When Pca2₁ HfO2 with 6.25% Sn on the cation sites (epitaxial constraint: polar phase (001), biaxial strain 0%, orientation of lowest energy for this phase, 1 SQS, Hf30Sn2O64) is calculated with DFT (PBEsol) (remark: not checked against measurements), the theoretical band gap (counting any defect levels) is 3.8 eV.